Calculated properties

low-density non-crystalline InGaZnO4 (mass density 5.24 g/cm³), Zn atom (bonded to 4 O at 1.92 to 2.04 Å), defect-free, quenched sample 6 / HSE06 on r2SCAN geometries (remark: such values missed their lab check; a learned potential made the glass) / QCC C_Q for Zn-67: -18.7 MHz